Relaxed structures from a DFT study of these cases:
- an O vacancy with 2 N in place of 2 O beside it near the interface of amorphous HfO2 on amorphous In2O3
- an O vacancy near the interface of amorphous HfO2 on amorphous In2O3

They can include metastable forms and reference structures, such as a clean host or a free molecule. Learned potentials proposed many of the starting structures, and made any amorphous part.

A periodic cell (Hf40In52N2O155, charge +3, net moment 1 μB), relaxed in r2SCAN:
249
Lattice="11 0 0 0 11 0 0 0 26.2338" pbc="T T T"
O 9.495 7.2 0.211
Hf 7.671 8.215 0.188
Hf 5.689 5.496 0.335
O 5.803 9.499 0.272
O 10.954 4.66 0.483
In 1.83 5.728 0.512
O 3.961 6.431 0.503
O 1.031 0.911 0.571
In 9.781 0.299 0.651
O 7.702 0.985 0.75
O 2.703 3.726 0.992
O 2.736 9.765 1.092
In 4.196 8.322 1.295
In 5.733 0.373 1.41
In 0.75 2.958 1.399
O 3.801 1.33 1.605
O 6.628 7.143 1.614
O 8.659 9.42 1.624
In 10.761 8.364 1.835
O 9.882 2.046 1.939
O 1.57 7.285 2.013
In 7.908 2.919 2.073
O 5.667 4.583 2.104
In 2.125 0.211 2.457
O 6.146 2.002 2.712
In 4.268 3.085 2.712
O 1.069 4.791 2.92
O 8.296 4.757 3.022
O 0.224 10.197 3.032
O 1.356 1.993 3.283
O 4.307 7.528 3.287
In 7.486 9.204 3.282
O 5.653 10.215 3.254
In 6.53 5.953 3.434
In 10.185 5.353 3.543
In 2.441 6.45 3.697
O 10.046 7.473 3.656
In 10.301 1.511 3.953
O 8.276 2.084 4.202
O 3.609 4.513 4.161
O 7.124 7.616 4.476
O 2.72 10.601 4.482
In 1.701 3.607 4.62
In 6.413 0.949 4.657
O 4.439 1.989 4.701
In 4.294 9.058 4.761
O 10.532 3.496 4.88
O 7.978 10.426 4.911
In 0.843 9.59 4.964
O 2.309 8.069 5.182
O 6.479 4.981 5.407
O 1.445 5.612 5.529
In 8.963 7.589 5.523
In 8.3 3.639 5.609
O 9.265 5.564 5.646
O 10.768 0.489 5.681
In 4.898 3.659 5.862
In 3.317 0.834 6.146
O 5.155 10.609 6.134
O 6.788 2.345 6.432
O 1.975 2.568 6.422
O 10.421 8.88 6.416
O 4.656 7.874 6.586
In 9.05 10.552 6.641
In 10.892 4.912 6.773
In 2.742 6.742 6.867
In 6.056 6.328 7.103
O 7.631 7.917 7.113
O 4.203 5.161 7.2
In 0.418 1.609 7.456
O 9.809 3.171 7.507
O 4.321 2.26 7.55
O 1.981 10.868 7.586
In 5.735 9.351 7.822
O 1.511 4.914 8.128
O 7.504 10.759 8.149
In 6.109 1.407 8.198
O 10.24 0.113 8.344
In 3.023 3.604 8.445
O 1.652 7.632 8.378
In 0.552 9.362 8.443
O 7.234 5.085 8.503
O 9.904 6.005 8.469
In 8.246 7.262 9.005
O 6.017 7.672 9.06
O 4.811 10.873 9.097
O 1.612 2.092 9.279
In 9.116 4.097 9.264
O 9.747 8.764 9.502
In 2.812 0.308 9.594
In 0.742 6.139 9.562
In 8.796 10.856 9.889
O 6.532 2.141 10.147
O 4.088 4.212 10.072
In 6.104 4.308 10.12
O 1.515 9.869 10.366
O 9.497 1.895 10.479
O 10.725 4.518 10.579
In 0.532 2.65 10.964
O 6.599 9.931 11.021
O 8.022 4.385 11.075
O 8.023 7.39 11.115
In 5.68 7.878 11.12
O 3.64 7.265 11.152
In 5.503 0.69 11.347
O 0.734 7.005 11.425
O 3.496 1.029 11.492
O 5.842 5.774 11.638
In 9.962 8.185 11.558
In 2.209 8.546 11.831
O 9.221 10.16 11.819
O 1.955 4.146 11.899
In 3.775 5.28 11.918
In 8.485 2.703 12.153
In 7.776 5.891 12.594
O 0.777 1.584 12.788
In 0.315 5.269 12.768
O 4.481 3.543 13.036
In 7.429 9.735 12.999
In 2.797 2.39 13.1
O 6.628 0.659 13.228
O 9.629 6.835 13.241
O 0.491 9.072 13.173
O 9.963 3.809 13.288
O 6.006 8.259 13.257
In 10.493 10.871 13.322
O 9.197 1.409 13.636
O 3.322 8.863 13.6
O 7.158 3.291 13.763
O 4.085 5.963 14.191
O 1.44 3.772 14.45
O 6.877 5.767 14.41
O 0.939 6.381 14.489
O 9.028 9.499 14.494
O 3.384 0.95 14.55
Hf 10.876 2.552 14.66
Hf 5.458 4.191 14.669
In 2.206 10.228 14.7
Hf 4.701 7.914 14.849
Hf 10.616 7.87 14.815
Hf 7.498 1.655 14.851
O 0.503 0.532 15.213
Hf 2.458 5.414 15.496
O 5.789 2.396 15.758
O 1.09 8.835 15.793
O 3.532 3.752 15.936
N 6.706 10.899 15.888
O 9.214 1.916 16.044
O 6.527 8.043 16.011
Hf 4.621 0.715 16.096
O 3.91 9.682 16.088
O 9.024 4.782 16.164
Hf 7.605 6.199 16.25
O 3.35 7.144 16.317
O 9.22 7.568 16.28
Hf 8.109 9.362 16.437
O 5.821 5.104 16.497
O 0.471 2.683 16.741
N 6.428 10.712 17.182
O 9.842 10.116 17.323
Hf 0.102 0.674 17.376
O 1.736 5.099 17.357
Hf 2.351 8.527 17.402
Hf 9.411 3.411 17.473
O 3.515 1.235 17.611
Hf 2.474 3.181 17.659
O 1.551 10.405 17.905
O 7.607 2.921 18.083
O 0.705 7.53 18.075
Hf 6.154 4.151 18.199
O 7.349 5.856 18.3
O 8.06 8.864 18.497
O 4.298 3.51 18.576
O 9.912 1.637 18.899
O 1.395 1.689 18.933
O 10.553 4.372 18.853
Hf 10.091 8.589 18.937
Hf 6.345 9.776 19.063
O 3.2 9.123 19.221
Hf 1.073 5.847 19.291
Hf 2.856 0.222 19.431
O 5.677 8 19.385
O 3.02 6.32 19.547
O 2.058 3.943 19.647
O 9.174 7.094 19.91
O 4.912 10.985 19.861
Hf 0.238 2.971 20.165
O 5.986 4.612 20.214
Hf 7.136 6.586 20.174
O 10.275 10.077 20.219
Hf 8.885 0.769 20.518
Hf 3.914 7.678 20.542
Hf 3.979 3.777 20.561
O 0.467 7.634 20.551
O 7.16 1.931 20.736
O 3.54 1.811 20.849
O 7.271 10.376 20.807
O 0.245 5.022 21.193
O 1.804 10.865 21.202
O 9.611 2.509 21.339
O 8.31 5.263 21.345
O 5.447 6.785 21.494
Hf 5.551 0.936 21.572
Hf 9.871 6.6 21.84
Hf 0.806 9.206 21.783
Hf 7.303 3.657 21.901
O 7.76 7.763 21.943
O 3.126 4.865 22.002
O 1.059 2.602 22.055
O 2.704 8.192 22.052
O 5.253 2.953 22.203
O 9.267 0.24 22.413
O 9.981 8.624 22.623
O 4.178 10.98 22.704
Hf 2.434 1.184 22.849
Hf 8.004 9.649 22.864
Hf 1.263 4.555 23.039
O 0.637 6.592 23.174
Hf 10.199 1.908 23.342
O 6.366 4.884 23.266
Hf 6.432 6.916 23.329
O 6.698 0.411 23.406
O 8.166 2.862 23.501
O 6.126 8.937 23.613
Hf 4.357 4.517 23.662
O 0.769 0.696 23.848
O 2.931 2.931 23.848
O 1.127 9.147 23.834
O 9.184 6.378 23.87
O 4.496 6.568 23.914
O 10.696 3.786 24.044
Hf 2.583 7.419 24.014
O 2.454 5.329 24.539
Hf 4.99 10.394 24.508
Hf 10.44 7.971 24.664
O 8.549 9.114 24.758
O 3.121 0.535 24.857
O 3.491 9.004 24.943
O 9.316 1.246 25.058
Hf 7.399 1.921 25.128
In 9.38 4.929 25.401
O 6.858 6.662 25.358
O 4.983 3.93 25.508
O 5.492 1.167 25.577
O 1.234 7.436 25.602
Hf 1.734 10.22 25.556
In 3.552 2.316 25.893
O 7.777 3.742 26.201
O 10.837 9.575 26.224

A periodic cell (Hf40In52N2O155, charge +4), relaxed in r2SCAN:
249
Lattice="11 0 0 0 11 0 0 0 26.2338" pbc="T T T"
O 9.488 7.19 0.228
Hf 7.654 8.182 0.218
Hf 5.723 5.446 0.341
O 5.764 9.448 0.28
O 1.012 0.9 0.543
O 10.936 4.639 0.489
In 1.832 5.69 0.514
O 3.98 6.371 0.488
In 9.757 0.269 0.661
O 7.681 0.952 0.737
O 2.682 3.7 0.969
O 2.719 9.783 1.061
In 4.09 8.267 1.28
In 5.711 0.329 1.422
In 0.731 2.929 1.383
O 3.785 1.315 1.607
O 6.668 7.045 1.597
O 8.647 9.412 1.624
In 10.788 8.339 1.828
O 9.864 2.021 1.935
O 1.655 7.306 1.983
In 7.888 2.898 2.081
O 5.674 4.536 2.11
In 2.115 0.201 2.456
O 6.14 1.959 2.713
In 4.27 3.053 2.722
O 1.075 4.812 2.908
O 0.23 10.174 3.021
O 8.268 4.701 3.121
O 1.343 1.989 3.267
O 4.339 7.496 3.282
In 7.506 9.221 3.304
O 5.656 10.2 3.278
In 6.48 5.955 3.443
In 10.178 5.342 3.537
O 10.084 7.458 3.65
In 2.45 6.433 3.701
In 10.297 1.505 3.958
O 8.271 2.047 4.201
O 3.608 4.499 4.153
O 7.152 7.609 4.459
O 2.722 10.591 4.475
In 1.697 3.601 4.609
In 6.409 0.938 4.675
O 4.438 1.984 4.707
In 4.305 9.048 4.757
O 10.529 3.496 4.859
O 7.98 10.418 4.938
In 0.849 9.576 4.962
O 2.324 8.057 5.173
O 6.451 5.001 5.407
In 8.273 3.671 5.523
O 1.457 5.6 5.536
In 8.974 7.586 5.525
O 10.783 0.479 5.68
O 9.275 5.565 5.658
In 4.891 3.655 5.87
In 3.314 0.829 6.144
O 5.152 10.611 6.139
O 6.784 2.379 6.426
O 1.977 2.563 6.413
O 10.431 8.873 6.417
O 4.663 7.878 6.596
In 9.067 10.553 6.654
In 10.902 4.899 6.772
In 2.744 6.745 6.874
In 6.059 6.333 7.106
O 7.632 7.916 7.114
O 4.204 5.162 7.207
In 0.426 1.604 7.46
O 9.847 3.165 7.517
O 4.322 2.249 7.563
O 1.992 10.861 7.592
In 5.754 9.364 7.817
O 1.511 4.911 8.147
O 7.51 10.778 8.138
In 6.127 1.428 8.203
O 10.247 0.106 8.361
In 3.039 3.615 8.448
O 1.66 7.635 8.391
O 7.232 5.113 8.514
O 9.913 6.012 8.473
In 0.558 9.364 8.456
In 8.253 7.265 9.009
O 6.041 7.711 9.088
O 4.843 10.875 9.128
In 9.124 4.112 9.238
O 1.639 2.091 9.274
O 9.753 8.757 9.513
In 2.835 0.304 9.582
In 0.743 6.145 9.572
In 8.78 10.841 9.909
O 4.101 4.232 10.079
In 6.117 4.327 10.139
O 6.547 2.167 10.163
O 1.524 9.883 10.382
O 9.519 1.904 10.453
O 10.716 4.533 10.608
In 0.544 2.661 10.927
O 6.737 10.027 11.01
O 8.05 4.439 11.056
O 8.031 7.41 11.138
In 5.72 7.881 11.136
O 3.671 7.289 11.152
In 5.522 0.7 11.347
O 0.755 7.019 11.444
O 3.517 1.047 11.476
In 9.983 8.178 11.568
O 5.859 5.778 11.68
In 2.23 8.562 11.831
O 9.303 10.15 11.841
O 1.956 4.164 11.899
In 3.777 5.305 11.907
In 8.566 2.77 12.111
In 7.812 5.91 12.614
O 0.756 1.636 12.794
In 0.322 5.282 12.791
In 2.79 2.41 13.04
In 7.498 9.756 12.997
O 4.462 3.574 13.05
O 6.051 8.301 13.247
O 9.656 6.883 13.285
O 0.563 9.105 13.273
In 10.537 10.895 13.342
O 6.495 0.572 13.371
O 9.944 3.852 13.35
O 9.16 1.395 13.567
O 3.346 8.847 13.59
O 7.138 3.327 13.667
O 4.109 5.995 14.206
O 6.913 5.803 14.434
O 3.296 0.973 14.485
O 1.424 3.824 14.476
O 0.968 6.427 14.488
O 9.053 9.538 14.54
Hf 5.465 4.27 14.639
Hf 10.896 2.564 14.668
In 2.239 10.168 14.749
Hf 7.485 1.727 14.765
Hf 4.741 7.979 14.844
Hf 10.676 7.912 14.873
O 0.525 0.519 15.251
Hf 2.48 5.463 15.485
O 5.807 2.483 15.737
O 3.533 3.784 15.948
O 1.183 8.804 15.915
O 4.16 9.794 15.916
N 6.83 0.044 16.044
Hf 4.557 0.848 15.99
O 9.188 1.958 15.969
O 6.576 8.102 16.038
O 9.006 4.779 16.212
Hf 7.619 6.202 16.29
O 3.374 7.23 16.32
O 9.226 7.591 16.329
O 5.812 5.135 16.503
Hf 8.16 9.362 16.467
O 0.471 2.655 16.759
N 6.264 10.741 17.104
O 1.695 5.137 17.317
O 9.926 10.094 17.312
Hf 0.204 0.617 17.411
O 3.348 1.215 17.461
Hf 9.384 3.348 17.468
Hf 2.441 3.228 17.629
Hf 2.324 8.347 17.624
O 0.534 7.487 18.05
O 7.58 2.853 18.084
O 1.538 10.261 18.129
Hf 6.133 4.098 18.164
O 7.34 5.803 18.321
O 4.292 3.407 18.582
O 8.04 9.173 18.554
O 10.526 4.343 18.834
O 9.933 1.586 18.874
O 1.437 1.712 18.964
Hf 10.051 8.624 18.978
Hf 6.197 9.746 19.105
O 2.818 6.739 19.216
O 3.597 9.255 19.156
Hf 0.955 5.84 19.267
Hf 2.917 0.273 19.436
O 5.763 7.911 19.415
O 2.082 4.043 19.617
O 5.015 0.276 19.734
O 9.078 7.145 19.897
Hf 0.244 2.959 20.163
O 5.969 4.551 20.196
Hf 7.105 6.481 20.215
O 10.268 10.091 20.281
Hf 8.865 0.734 20.51
O 0.4 7.651 20.542
Hf 3.913 7.689 20.515
Hf 3.993 3.702 20.573
O 7.19 1.923 20.777
O 3.486 1.794 20.911
O 7.142 10.344 20.865
O 0.217 5.013 21.164
O 1.844 10.812 21.167
O 9.64 2.445 21.321
O 8.348 5.199 21.333
O 5.371 6.722 21.475
Hf 5.588 0.92 21.604
Hf 0.77 9.215 21.79
Hf 7.306 3.636 21.934
O 3.133 4.879 21.935
Hf 9.834 6.602 21.85
O 1.071 2.595 22.029
O 7.725 7.685 21.981
O 2.682 8.182 21.991
O 5.258 2.923 22.216
O 9.206 0.222 22.416
O 9.938 8.611 22.633
O 4.191 10.937 22.679
Hf 2.445 1.162 22.824
Hf 7.975 9.615 22.88
Hf 1.252 4.537 23.007
O 0.642 6.584 23.118
O 6.34 4.89 23.241
Hf 10.19 1.872 23.339
Hf 6.35 6.921 23.347
O 6.701 0.409 23.466
O 8.176 2.862 23.524
O 6.077 8.94 23.578
Hf 4.329 4.507 23.655
O 0.757 0.646 23.788
O 2.924 2.92 23.811
O 1.099 9.115 23.829
O 9.226 6.336 23.885
O 4.436 6.565 23.894
O 10.71 3.751 24.028
Hf 2.532 7.4 23.99
O 2.432 5.304 24.505
Hf 4.959 10.368 24.528
Hf 10.411 7.946 24.68
O 3.106 0.532 24.821
O 8.508 9.077 24.766
O 3.448 8.988 24.927
O 9.313 1.22 25.057
Hf 7.38 1.871 25.129
O 6.836 6.652 25.334
In 9.377 4.872 25.391
O 4.981 3.905 25.479
Hf 1.706 10.228 25.535
O 5.462 1.138 25.599
O 1.203 7.374 25.588
In 3.55 2.3 25.887
O 7.749 3.732 26.213
O 10.827 9.553 26.217

A periodic cell (Hf40In52N2O155, charge +2), relaxed in r2SCAN:
249
Lattice="11 0 0 0 11 0 0 0 26.2338" pbc="T T T"
Hf 7.68 8.262 0.145
O 9.498 7.226 0.194
O 5.837 9.55 0.235
Hf 5.647 5.533 0.304
O 10.96 4.681 0.453
In 1.825 5.766 0.489
O 3.942 6.491 0.513
In 9.803 0.325 0.62
O 1.052 0.901 0.581
O 7.705 1.011 0.737
O 2.7 3.749 0.994
O 2.785 9.726 1.121
In 5.729 0.407 1.385
In 0.75 2.983 1.413
In 4.326 8.348 1.362
O 3.784 1.336 1.587
O 6.562 7.251 1.619
O 8.661 9.441 1.605
In 10.726 8.372 1.834
O 9.893 2.062 1.92
In 7.903 2.911 2.042
O 1.493 7.245 2.045
O 5.623 4.633 2.078
In 2.128 0.194 2.459
O 6.11 2.04 2.692
In 4.232 3.103 2.693
O 1.002 4.744 2.93
O 0.216 10.188 3.043
O 8.212 4.706 3.155
O 5.626 10.187 3.197
O 1.346 1.972 3.292
O 4.311 7.465 3.34
In 7.484 9.193 3.258
In 6.386 6.015 3.442
In 10.145 5.37 3.559
O 9.947 7.476 3.632
In 2.397 6.422 3.708
In 10.289 1.475 3.943
O 8.253 2 4.126
O 3.549 4.504 4.155
O 7.072 7.639 4.482
O 2.707 10.562 4.487
In 6.372 0.926 4.625
In 1.641 3.583 4.64
O 4.391 1.975 4.677
In 4.274 9.02 4.805
O 10.456 3.462 4.883
O 7.934 10.398 4.914
In 0.821 9.574 4.984
O 2.279 8.034 5.192
In 8.197 3.688 5.385
O 6.385 5.014 5.394
O 1.358 5.588 5.521
In 8.902 7.578 5.538
O 10.754 0.466 5.688
O 9.23 5.556 5.652
In 4.841 3.645 5.852
In 3.28 0.819 6.143
O 5.131 10.598 6.131
O 6.751 2.369 6.341
O 1.932 2.539 6.431
O 10.381 8.854 6.409
O 4.61 7.859 6.634
In 9.031 10.543 6.636
In 10.822 4.842 6.8
In 2.674 6.694 6.885
O 7.585 7.87 7.139
O 4.157 5.137 7.202
In 6.002 6.299 7.158
In 0.395 1.569 7.507
O 4.288 2.249 7.532
O 9.851 3.105 7.596
O 1.954 10.848 7.599
In 5.722 9.325 7.847
In 6.096 1.394 8.111
O 1.506 4.914 8.108
O 7.471 10.741 8.114
O 10.2 0.058 8.365
O 1.603 7.609 8.39
In 2.986 3.572 8.48
O 7.21 5.071 8.54
O 9.87 5.941 8.48
In 0.512 9.335 8.487
In 8.227 7.195 9.026
O 6.003 7.659 9.107
O 4.798 10.864 9.089
O 1.585 2.067 9.327
In 9.086 4.012 9.316
O 9.71 8.71 9.536
In 2.792 0.281 9.61
In 0.702 6.098 9.57
In 8.732 10.775 9.919
O 6.505 2.134 10.034
O 4.069 4.223 10.073
In 6.085 4.277 10.145
O 1.513 9.835 10.383
O 9.463 1.804 10.538
O 10.712 4.484 10.583
In 0.469 2.611 11.031
O 6.692 9.945 10.99
O 7.989 4.226 11.128
O 8.03 7.269 11.141
O 3.671 7.259 11.192
In 5.739 7.839 11.181
In 5.524 0.676 11.25
O 0.722 6.969 11.432
O 3.527 1.008 11.48
In 9.927 8.132 11.611
O 5.855 5.733 11.675
O 1.961 4.11 11.899
In 3.772 5.269 11.938
In 2.202 8.505 11.857
O 9.236 10.122 11.856
In 8.351 2.493 12.214
In 7.821 5.736 12.629
O 0.828 1.52 12.816
In 0.321 5.228 12.792
O 6.819 0.888 13.017
O 4.512 3.537 13.044
In 2.844 2.357 13.096
In 7.419 9.859 13.063
O 10.001 3.695 13.217
O 0.482 9.017 13.175
O 9.637 6.751 13.28
O 5.998 8.371 13.261
In 10.519 10.829 13.348
O 3.313 8.846 13.625
O 9.243 1.362 13.763
O 7.221 3.361 13.879
O 4.09 5.968 14.196
O 1.467 3.767 14.442
O 6.84 5.831 14.413
O 3.48 0.923 14.541
O 0.951 6.364 14.503
O 9.058 9.448 14.487
Hf 10.922 2.53 14.663
Hf 5.469 4.19 14.693
In 2.244 10.243 14.72
Hf 10.617 7.849 14.839
Hf 4.726 7.913 14.862
Hf 7.58 1.724 15.025
O 0.555 0.534 15.243
Hf 2.476 5.423 15.503
N 6.72 10.869 15.653
O 5.804 2.408 15.82
O 1.096 8.836 15.79
O 3.55 3.76 15.937
O 6.526 8.02 16.032
Hf 4.71 0.659 16.123
O 9.302 1.914 16.129
O 9.055 4.789 16.114
O 3.893 9.656 16.128
Hf 7.622 6.218 16.242
O 3.367 7.137 16.331
O 9.234 7.573 16.316
Hf 8.073 9.4 16.4
O 5.839 5.117 16.514
O 0.519 2.712 16.752
N 6.534 10.781 17.136
O 9.834 10.14 17.312
Hf 0.099 0.695 17.382
O 1.771 5.106 17.373
Hf 2.367 8.544 17.388
Hf 9.474 3.482 17.476
O 3.538 1.218 17.612
Hf 2.511 3.177 17.652
O 1.534 10.407 17.918
O 7.668 2.961 18.047
O 0.723 7.533 18.076
Hf 6.187 4.154 18.199
O 7.402 5.851 18.293
O 8.05 8.856 18.478
O 4.33 3.503 18.576
O 1.413 1.703 18.938
O 9.94 1.686 18.909
O 10.583 4.422 18.874
Hf 10.092 8.622 18.885
Hf 6.349 9.844 18.95
O 3.19 9.131 19.224
Hf 1.114 5.873 19.297
Hf 2.865 0.235 19.41
O 5.685 8.04 19.357
O 3.07 6.31 19.576
O 2.078 3.953 19.651
O 4.913 10.992 19.842
O 9.204 7.124 19.896
Hf 7.159 6.671 20.123
Hf 0.26 2.99 20.164
O 5.995 4.65 20.203
O 10.276 10.093 20.192
Hf 8.88 0.802 20.485
Hf 3.994 3.809 20.549
Hf 3.953 7.707 20.528
O 0.498 7.645 20.557
O 7.159 1.984 20.707
O 3.564 1.833 20.84
O 7.272 10.435 20.773
O 0.265 5.049 21.207
O 1.817 10.89 21.203
O 9.611 2.55 21.328
O 8.302 5.323 21.342
Hf 5.562 0.957 21.53
O 5.487 6.821 21.494
Hf 9.886 6.631 21.819
Hf 0.827 9.226 21.765
Hf 7.314 3.697 21.876
O 7.785 7.821 21.914
O 3.134 4.884 22.012
O 2.733 8.204 22.05
O 1.068 2.624 22.054
O 5.267 2.988 22.193
O 9.277 0.274 22.382
O 10.005 8.656 22.615
O 4.2 0.012 22.693
Hf 2.439 1.194 22.845
Hf 8.016 9.687 22.829
Hf 1.271 4.58 23.04
O 0.63 6.612 23.205
Hf 10.207 1.932 23.316
O 6.389 4.898 23.279
Hf 6.489 6.926 23.308
O 6.718 0.434 23.397
O 8.17 2.892 23.487
Hf 4.377 4.53 23.646
O 6.157 8.947 23.615
O 0.768 0.725 23.832
O 1.154 9.173 23.82
O 2.94 2.944 23.851
O 9.157 6.418 23.851
O 4.539 6.574 23.925
O 10.696 3.811 24.031
Hf 2.622 7.441 24.003
O 2.466 5.357 24.541
Hf 5.011 10.416 24.486
Hf 10.461 8 24.645
O 8.572 9.152 24.739
O 3.118 0.529 24.857
O 3.528 9.02 24.919
O 9.319 1.261 25.035
Hf 7.406 1.935 25.096
In 9.378 4.952 25.372
O 6.872 6.681 25.371
O 4.968 3.955 25.511
O 5.49 1.204 25.556
O 1.274 7.506 25.603
Hf 1.776 10.179 25.58
In 3.534 2.326 25.88
O 7.792 3.756 26.196
O 10.851 9.588 26.219

A periodic cell (Hf40In52N2O155, charge +4, net moment 2 μB), relaxed in r2SCAN:
249
Lattice="11 0 0 0 11 0 0 0 26.2338" pbc="T T T"
O 9.489 7.198 0.214
Hf 7.671 8.227 0.181
O 5.853 9.524 0.168
Hf 5.606 5.532 0.336
O 10.973 4.655 0.459
In 1.828 5.757 0.533
O 1.045 0.883 0.569
O 3.926 6.507 0.565
In 9.803 0.299 0.653
O 7.71 0.963 0.746
O 2.704 3.733 0.984
O 2.812 9.715 1.104
In 5.728 0.363 1.376
In 0.757 2.956 1.397
In 4.38 8.357 1.481
O 3.798 1.326 1.597
O 6.512 7.232 1.629
O 8.642 9.396 1.64
O 9.873 2.058 1.935
In 10.719 8.355 1.854
O 1.506 7.272 2.046
In 7.888 2.934 2.073
O 5.668 4.552 2.075
In 2.131 0.18 2.445
O 6.155 1.93 2.735
In 4.269 3.058 2.711
O 1.043 4.769 2.927
O 8.255 4.802 2.975
O 5.469 9.942 3.013
O 0.211 10.194 3.016
O 1.353 1.97 3.273
In 7.414 9.185 3.267
In 6.441 5.957 3.446
O 4.313 7.365 3.413
In 10.149 5.336 3.536
In 2.391 6.424 3.713
O 10.045 7.457 3.684
In 10.29 1.531 3.946
O 8.271 2.138 4.226
O 3.6 4.463 4.161
O 7.112 7.602 4.479
O 2.696 10.584 4.48
In 1.69 3.58 4.615
In 6.428 1.015 4.718
O 4.452 1.971 4.714
In 4.246 9.014 4.778
O 10.533 3.501 4.889
O 7.897 10.454 4.866
In 0.808 9.582 4.951
O 2.268 8.064 5.198
O 6.455 4.971 5.414
O 1.465 5.586 5.548
In 8.943 7.573 5.519
O 10.723 0.487 5.669
In 8.29 3.649 5.667
O 9.253 5.554 5.666
In 4.863 3.66 5.871
In 3.307 0.813 6.138
O 5.148 10.581 6.072
O 1.964 2.543 6.418
O 10.378 8.892 6.408
O 6.782 2.355 6.483
O 4.632 7.868 6.62
In 9.009 10.557 6.614
In 10.897 4.904 6.77
In 2.729 6.743 6.882
In 6.043 6.324 7.099
O 7.608 7.915 7.108
O 4.189 5.158 7.216
In 0.402 1.593 7.448
O 9.8 3.173 7.51
O 4.305 2.242 7.558
O 1.96 10.854 7.58
In 5.736 9.356 7.796
O 7.481 10.768 8.118
In 6.091 1.415 8.247
O 1.494 4.895 8.152
O 10.205 0.112 8.34
O 1.625 7.635 8.381
In 0.523 9.368 8.435
In 3.023 3.601 8.454
O 7.226 5.101 8.509
O 9.897 6.004 8.479
In 8.237 7.265 9.002
O 6.033 7.708 9.082
O 4.807 10.848 9.081
O 1.619 2.076 9.267
In 9.114 4.107 9.26
O 9.731 8.758 9.498
In 2.82 0.289 9.576
In 0.732 6.143 9.566
In 8.754 10.849 9.896
O 4.094 4.22 10.077
In 6.11 4.327 10.139
O 6.525 2.165 10.19
O 1.499 9.877 10.374
O 9.496 1.919 10.456
O 10.715 4.526 10.61
In 0.536 2.647 10.926
O 6.708 10.068 10.999
O 8.039 4.444 11.078
O 3.653 7.274 11.129
O 8.012 7.432 11.13
In 5.692 7.888 11.119
In 5.513 0.741 11.428
O 0.745 7.017 11.433
O 3.502 1.036 11.471
In 9.975 8.177 11.547
O 5.845 5.786 11.661
In 2.227 8.556 11.814
O 9.293 10.148 11.822
O 1.959 4.153 11.889
In 3.778 5.295 11.913
In 8.56 2.779 12.142
In 7.778 5.944 12.611
O 0.766 1.611 12.777
In 0.317 5.269 12.758
In 2.792 2.408 13.048
O 4.491 3.539 13.024
In 7.481 9.753 12.968
O 6.053 8.281 13.226
O 9.652 6.872 13.26
O 0.557 9.088 13.255
In 10.543 10.886 13.312
O 6.491 0.552 13.42
O 9.978 3.825 13.353
O 9.163 1.375 13.568
O 3.35 8.829 13.574
O 7.166 3.297 13.722
O 4.116 5.967 14.189
O 6.894 5.782 14.432
O 3.313 0.946 14.475
O 1.47 3.781 14.462
O 0.98 6.385 14.46
O 9.041 9.558 14.509
Hf 5.47 4.21 14.645
Hf 10.929 2.539 14.663
In 2.237 10.145 14.735
Hf 7.529 1.686 14.821
Hf 10.714 7.871 14.837
Hf 4.745 7.957 14.841
O 0.539 0.494 15.232
Hf 2.497 5.438 15.48
O 5.789 2.392 15.706
O 3.562 3.776 15.945
O 1.197 8.763 15.892
O 4.128 9.739 15.94
Hf 4.548 0.765 15.987
O 9.254 1.956 15.97
O 6.588 8.088 16.023
N 6.869 0.059 16.197
O 9.026 4.781 16.201
Hf 7.615 6.173 16.283
O 3.392 7.195 16.313
O 9.252 7.553 16.276
Hf 8.216 9.305 16.39
O 5.842 5.068 16.504
O 0.515 2.645 16.75
O 1.71 5.122 17.309
O 9.942 10.074 17.283
N 6.38 10.962 17.347
Hf 0.209 0.615 17.403
O 3.37 1.198 17.457
Hf 9.425 3.358 17.461
Hf 2.469 3.217 17.633
Hf 2.349 8.341 17.615
O 7.622 2.866 18.066
O 0.551 7.496 18.055
O 1.549 10.262 18.099
Hf 6.161 4.086 18.194
O 7.342 5.808 18.32
O 8.016 9.128 18.463
O 4.314 3.393 18.591
O 10.548 4.351 18.833
O 9.957 1.594 18.862
O 1.454 1.713 18.961
Hf 10.049 8.633 18.963
Hf 6.219 9.764 19.147
O 2.839 6.72 19.209
O 3.564 9.237 19.17
Hf 0.972 5.85 19.271
Hf 2.912 0.261 19.447
O 5.758 7.911 19.425
O 2.097 4.045 19.615
O 4.986 0.233 19.793
O 9.078 7.16 19.889
Hf 0.266 2.967 20.164
O 5.974 4.568 20.21
Hf 7.106 6.5 20.216
O 10.257 10.101 20.254
Hf 8.87 0.761 20.492
O 0.405 7.658 20.546
Hf 3.925 7.673 20.52
Hf 3.991 3.707 20.577
O 7.181 1.935 20.757
O 3.485 1.807 20.915
O 7.186 10.35 20.858
O 0.236 5.033 21.164
O 1.841 10.82 21.167
O 9.643 2.473 21.301
O 8.356 5.213 21.332
O 5.391 6.735 21.511
Hf 5.586 0.94 21.623
Hf 9.837 6.619 21.847
Hf 0.785 9.221 21.796
Hf 7.318 3.644 21.924
O 3.145 4.903 21.939
O 1.08 2.617 22.031
O 7.747 7.699 21.969
O 2.69 8.171 21.994
O 5.262 2.937 22.221
O 9.217 0.244 22.395
O 9.952 8.632 22.631
O 4.186 10.96 22.685
Hf 2.443 1.168 22.844
Hf 7.987 9.635 22.86
Hf 1.254 4.559 23.018
O 0.623 6.596 23.151
Hf 10.2 1.887 23.325
O 6.365 4.885 23.254
O 6.708 0.405 23.439
Hf 6.408 6.914 23.366
O 8.181 2.847 23.501
O 6.102 8.935 23.563
Hf 4.346 4.518 23.65
O 0.752 0.662 23.765
O 2.934 2.93 23.821
O 1.123 9.132 23.826
O 9.191 6.368 23.878
O 10.7 3.776 24.013
O 4.49 6.56 23.958
Hf 2.572 7.415 23.995
O 2.444 5.328 24.507
Hf 4.988 10.379 24.52
Hf 10.434 7.967 24.672
O 8.53 9.102 24.757
O 3.101 0.523 24.853
O 3.487 9.007 24.879
O 9.34 1.224 25.048
Hf 7.416 1.892 25.133
In 9.384 4.904 25.397
O 6.854 6.645 25.383
O 4.951 3.965 25.501
O 5.476 1.197 25.572
O 1.247 7.448 25.592
Hf 1.774 10.152 25.595
In 3.542 2.315 25.884
O 7.806 3.694 26.189
O 10.842 9.561 26.225
